Computed values

| crystal | space group | case | method | remark | result |
|---|---|---|---|---|---|
| reaction Ni(dmap)2(g) + 2 SiH4(g) → NiSi2(s) + CH3N(CH3)CH2C(CH3)O(g) + CH3NCH2(g) + 3/2 C2H2(g) + 11/2 H2(g) + H2O(g) | - | dmap: 1-dimethylamino-2-propoxide | r2SCAN+rVV10//rev-vdW-DF2 | this method missed its lab check, putting depositions too far uphill | ΔEel for the reaction 4.71 eV; thermodynamic driving force as ΔG of reaction at 200 °C, each gas at 1 bar -1.12 eV; thermodynamic driving force as ΔG of reaction at 300 °C, each gas at 1 bar -2.17 eV; thermodynamic driving force as ΔG of reaction at 400 °C, each gas at 1 bar -3.23 eV |
| TaN (tantalum mononitride) | P-62m | fluorine hopping between interstitial positions, via kick-out of N by F, along the slowest diffusion direction, in the (001) plane | r2SCAN + harmonic transition-state theory | not checked against measurements; a lower path may have been missed | base-10 logarithm of the diffusivity D (m²/s) at 100 °C -67.4; base-10 logarithm of the diffusivity D (m²/s) at 400 °C -40.1; base-10 logarithm of the diffusivity D (m²/s) at 800 °C -27.5; apparent activation energy of the diffusion coefficient at 400 °C 4.52 eV; base-10 logarithm of the Arrhenius prefactor for diffusion in m²/s at 400 °C -6.2 |
| single Ru atom on freestanding GaS monolayer with one S vacancy in the top S layer | - | - | RPBE on r2SCAN+rVV10 geometries | the same calculation in r2SCAN+rVV10 missed its lab check; the highest hop lies on one face, not in the crossing | penetration transition-state energy vs. free atom -1.19 eV; transition-state energy of through-layer migration, adatom on the pristine layer as reference -0.01 eV |
| OH* on Al/Sc-terminated Al3Sc(111) | - | surface cell area 1.16 nm² | rev-vdW-DF2 | - | Φ at 10.3 adsorbates per nm² 2.62 eV; q_Bader per adsorbate (average, 10.3 nm⁻²) -0.89 e; Φ at 13.8 adsorbates per nm² 2.89 eV; q_Bader per adsorbate (average, 13.8 nm⁻²) -0.87 e |
| a free-standing (001) film of 6 cation layers cut from polar orthorhombic (Pca21) Hf0.5Zr0.5O2 | - | polar axis c, Hf and Zr in alternate planes, 1×2 cell, with 3 × (OH⁻ added on the positive face and H⁺ added on the negative face) per 53 Å² cell | one-shot HSE06 on r2SCAN+rVV10 orbitals and geometries | not checked against measurements; sensitive to the arrangement of H; the k-mesh can miss a band edge | electron affinity from the bulk CBM at the positive polar surface 2.29 eV; bulk-referenced electron affinity (negative polarization face) 1.63 eV |
| Σ7 (321)[-111] symmetric tilt grain boundary in rock-salt TiN | - | - | DFT (r2SCAN) | not checked against measurements | separation energy 2.92 J/m2 |
| gaseous VCl | - | name: vanadium monochloride | ωB97M-V//ωB97X-D3(BJ) | not checked against measurements | adiabatic IE 7.39 eV; vertical electron affinity 1.12 eV; adiabatic electron affinity EA_ad 1.17 eV; vertical electron detachment energy of the anion 1.22 eV |
| TiSi2 (titanium disilicide) | Fddd | free-standing (001) nanofilm (thickness 1.7 nm), a < b < c setting, 8 atomic planes, ordered H adatoms on the top face, coverage 5.1 nm⁻² | PBEsol on rescaled r2SCAN geometries | - | DOS at EF per conductor atom 0.398 states/(eV atom) |
| two-atom system of uncharged V and Cr in free space | - | lowest potential curve found, separated-atom asymptote set to zero | scalar-relativistic CCSD(T) | not checked against measurements; less sure, as one determinant describes the pair poorly | interatomic potential at 1.3 Å 4.998 eV; interatomic potential at 1.4 Å 1.358 eV; interatomic potential at 1.5 Å 0.235 eV; interatomic potential at 1.6 Å -0.857 eV |
| peroxide defect (q = +2) formed by hole self-trapping in amorphous In-Zn oxide with In:Zn = 1:3 | - | on atoms within a few Å of an O site at the top of the valence band, originally bonded to Zn at 1.96 Å, Zn at 2.03 Å, In at 2.17 Å, In at 2.18 Å, Fermi level at the conduction band minimum, against the perfect film | HISS | a learned potential made the glass; not checked against measurements, and a related check on crystals missed; one site in one model | energy of formation for charge state +2 3.48 eV |
| diamond cubic silicon | Fd-3m | molybdenum interstitial, charge +1, spin 1/2, about C3v symmetry, nucleus: Si with 4 Si at 2.35 to 2.36 Å, 4.52 Å from the atom with the most spin, mean of 3 alike | r2SCAN on HSE06 geometries | sensitive to the k-mesh; the isotropic part lacks core polarization | ²⁹Si Fermi contact term -5.18 MHz; b(²⁹Si) (A∥ = a + 2b) -0.38 MHz |
| bare Cu(111) | - | reaction Hf(OtBu)4 → C16H35HfO4* + H* (by C-H scission; Hf(OtBu)4 = tetrakis(tert-butoxo)hafnium) at a full inhibitor layer of butylphosphonic acid (bound by BuPO3H2 → PC4H10O3* + ½ H2; 5.4 per nm²), less one molecule per cell,, 1.48 nm² cell, gas at 10 Pa | transition-state theory on r2SCAN+rVV10 | not checked against measurements; a surface atom is drawn up, over an unknown barrier; from a constrained structure, not a true saddle; the final products' energy is unknown; the inhibitors move aside, over an unknown barrier; the reference layer relaxed to a lower form; with estimated vibrations | log10(r_net / s⁻¹) per site at 150 °C, competing reactions neglected -35.4; log10(r_net / s⁻¹) per site at 250 °C, competing reactions neglected -29.7; log10(r_net / s⁻¹) per site at 350 °C, competing reactions neglected -25.8 |
| Al (aluminum) | Fm-3m | complex of substitutional Cu_Al with off-centre S_Al, 5.08 Å pair in a 108-site cell, parent sites 4.88 Å apart, no host atom common to both first shells, S–Al coordination number 3 | DFT (r2SCAN) | this method missed its lab check on indium's pairs in Cu and Ag; may include binding to the vacancy beside S; may not be converged with the k-mesh | binding energy Eb (positive values indicate an attractive interaction) 0.027 eV |
| gaseous MoF | - | name: molybdenum monofluoride | PBE0-D3(BJ)//ωB97X-D3(BJ) | not checked against measurements; a ground state's spin is unsure | adiabatic electron affinity EA_ad 0.65 eV; vertical electron detachment energy of the anion 0.67 eV |
| gas-phase reaction CoCp(CO) + Si(OH)2(OSiH3)2 → CoH(OSi(OH)(OSiH3)2)Cp(CO) | - | second reactant: a molecular model of a geminal silanol; surface modeled: silica | ωB97X-D3(BJ) | - | Hirshfeld atomic charge q(Co) in the product 0.13 e |
| Cl atom transfer from adsorbed SiClI to the Si-terminated (112) surface of tetragonal MoSi2, leaving SiI* | - | - | harmonic transition-state theory on optB88-vdW//rev-vdW-DF2 | the same calculation in rev-vdW-DF2 missed its lab check on barriers | log10(kf/s⁻¹) at 200 °C 9.3; log10(kf/s⁻¹) at 300 °C 9.8; log10(kf/s⁻¹) at 400 °C 10.2 |
| shorted MIM capacitor with a wurtzite Al0.67Sc0.33N(0001) dielectric and Pt(111) electrodes | - | 8 cation planes thick, ordered alloy with zigzag chains of the rarer cation, at +2% biaxial strain, fcc Pt strained to fit the film, abrupt single-domain model, planes counted from the interface that the polarization points away from | r2SCAN+rVV10 | not checked against measurements | out-of-plane polar displacement of cations relative to anions in cation layer 7 0.44 Å; out-of-plane polar displacement of cations relative to anions in cation layer 8 0.48 Å |
| amorphous InGaZnO4 of low density (5.24 g/cm³) | - | O atom (bonded to 1 In and 2 Ga; 2.87 Å from the defect) at an O vacancy holding two H (charge +2; as one H on metal and a hydroxyl; the missing O was bonded to 2 Ga and 1 Zn; nearest metals Ga at 1.9 Å, Ga at 1.9 Å, Zn at 2.6 Å, In at 3.6 Å and Ga at 3.8 Å) | DFT (r2SCAN) | such values missed their lab check; a learned potential made the glass; the sign means little, as η is near 1 | oxygen-17 quadrupolar coupling C_Q -3.97 MHz; ηQ 0.93 |
| gas-phase fragmentation of the Mo(C2H4)(CO)2⁻ anion to Mo(CO)2⁻ and neutral C2H4 | - | - | ωB97M-V//ωB97X-D3(BJ) | not checked against measurements | fragmentation energy at 0 K 1.74 eV |
| polar orthorhombic (Pca21) Hf0.5Zr0.5O2 with Gd on 12.5% of the cation sites and compensating vacancies on 3.12% of the O sites | - | (111) film at +2% biaxial strain, one quasi-random Hf14Zr14Gd4O62 cell, single domain, axis 1 the long one and 3 along the polarization as counted from fluorite | DFT (r2SCAN) | not checked against measurements; the polar phase is strongly distorted | piezoelectric modulus e31 -1.76 C m⁻²; piezoelectric modulus e32 -2.13 C m⁻²; piezoelectric modulus e15 -0.19 C m⁻²; piezoelectric modulus e24 1.18 C m⁻² |
| α-aluminium oxide | - | cobalt interstitial, N↑ − N↓ equivalent to 2 μB at q = +1 and 1 μB at q = 0 | DFT (r2SCAN) | one charge is never the lowest (negative U) | configuration-coordinate difference ΔQ between the q = +1 and q = 0 equilibrium geometries 4.92 amu^½ Å; largest shift in atomic position between the relaxed +1 and 0 charge states 0.55 Å |
| amorphous In-Ga-Zn oxide (In:Ga:Zn = 3:1:2) | - | In atom (bonded to 5 O; 3.38 Å from the defect) at an O vacancy holding one H (charge -1; as H on metal; the missing O was bonded to 4 In; nearest metals In at 1.9 Å, In at 2.0 Å, In at 2.3 Å, In at 2.3 Å and Ga at 3.5 Å) | LAK on r2SCAN geometries | such values missed their lab check, which had only other elements; a learned potential made the glass; metals trap two of the electrons, and in HSE06 such forms are almost never as stable as charge +1 | ¹¹⁵In quadrupolar coupling constant C_Q -149 MHz |
| cubic yttrium(III) oxide | Ia-3 | nitrogen atom occupying an oxygen lattice site, charge 0, spin 1/2, about C1 symmetry, nucleus: O with 4 Y at 2.26 to 2.33 Å, 3.04 Å from the atom with the most spin | hybrid DFT (HSE06) | - | ¹⁷O A-tensor eigenvalue of smallest magnitude -4.10 MHz; ¹⁷O HFC principal value Aii (second largest in magnitude) -4.14 MHz; largest-magnitude principal value of the ¹⁷O hyperfine tensor -17.9 MHz; core-polarisation term of the isotropic ¹⁷O HFCC 3.72 MHz |
| Si44N62H26 model of a-SiN:H with 20% hydrogen content | - | one Kr atom | transition-state theory on rev-vdW-DF2 on r2SCAN+rVV10 geometries | not checked against measurements; the glass is a bond-switching model; uncertain by an order of magnitude or more; a real film may be far more permeable | common logarithm of the infinite-dilution permeability in mol m⁻¹ s⁻¹ Pa⁻¹ at T = 25 °C (median of 5 supercells) -83.6; common logarithm of the infinite-dilution permeability in mol m⁻¹ s⁻¹ Pa⁻¹ at T = 200 °C (median of 5 supercells) -58.1; common logarithm of the infinite-dilution permeability in mol m⁻¹ s⁻¹ Pa⁻¹ at T = 400 °C (median of 5 supercells) -45.2 |
| SiCl(a) → Cl(a) + Si(a) dissociation step on the Ir(111) facet | - | - | r2SCAN+rVV10//rev-vdW-DF2 | not checked against measurements | reaction energy for separately adsorbed reactants and products 0.52 eV |
| magnesium and tin co-doped zinc blende AlN, 4.17 at.% Mg and 4.17 at.% Sn on the cation sublattice | - | fully relaxed, single Al44Mg2Sn2N48 SQS | HSE06 on r2SCAN+rVV10 geometries | this method missed its lab check | calculated VBM–CBM gap (counting any defect levels) 3.54 eV |
| the gas-phase silylation Zn(C2H5)2 + SiHCl3 → Zn(SiCl3)(C2H5) + C2H6 | - | - | PBE0-D3(BJ)//ωB97X-D3(BJ) | not checked against measurements | ΔH_rxn at 298 K -65.4 kJ mol⁻¹ |
| amorphous In-Ga-Zn oxide (In:Ga:Zn = 2:1:1) | - | O atom (bonded to 2 In, 1 Ga and 1 Zn at 1.80 to 2.53 Å), defect-free, quenched sample 4 | LAK on r2SCAN geometries | such values missed their lab check; a learned potential made the glass | oxygen-17 quadrupolar coupling C_Q 4.00 MHz |
| aqueous conversion of [Ru(C6H4O2)(H2O)4]⁺ (octahedral, doublet, ligand bound by 2 phenolic O) to [Ru(C6H5O2)(OH)(H2O)3]⁺ (octahedral, doublet, ligand bound by 1 phenolic O and 1 phenolic OH, protonated at coordinated phenolic O) | - | balanced by liquid water; ligand, in any protonation state: catecholate | ωB97M-V/SMD//B3LYP-D4 with no outer waters | not checked against measurements | standard free energy change ΔG° at 25 °C 9.9 kJ mol⁻¹ |
| rutile SnO2 | P42/mnm | N on O's site next to a vacancy of O, charge +2, spin 1/2, about C2v symmetry, nucleus: Sn with 4 O at 1.96 to 2.04 Å and 1 N at 2.07 Å, 2.07 Å from the atom with the most spin, mean of 2 alike | hybrid DFT (HSE06) | the isotropic part lacks core polarization | isotropic ¹¹⁹Sn hyperfine coupling constant A_iso 440 MHz; ¹¹⁹Sn dipolar hyperfine coupling T (A∥ = a_iso + 2T) 10.6 MHz |
| La-doped wurtzite AlN with La on 33.3% of cation sites | - | fully relaxed, single Al32La16N48 SQS | r2SCAN+rVV10 | - | average QTAIM atomic charge of Al 2.47 e; average QTAIM atomic charge of La 1.79 e; average QTAIM atomic charge of N -2.24 e |
| electron-induced loss of a singly charged hydrogen cation from gas-phase SiH2Cl2 leaving neutral SiHCl2 and 2 free electrons | - | - | PBE0-D3(BJ)//ωB97X-D3(BJ) | not checked against measurements | thermochemical threshold Eth(0 K) 17.31 eV |